With LAK on r²SCAN geometries, we obtain for an O atom (bonded to 3 Ga; to 4 Ga without the defect; 3.03 Å from the defect) at an O vacancy (charge +2; the missing O was bonded to 3 Ga; nearest metals Ga at 2.1 Å, Ga at 2.5 Å, Ga at 2.8 Å, Ga at 3.1 Å and Ga at 3.2 Å) in indium gallium oxide (amorphous, 1 In per 5 Ga) (remark: such values missed their lab check; a learned potential made the glass) a ¹⁷O quadrupolar coupling constant C_Q of 3.69 MHz.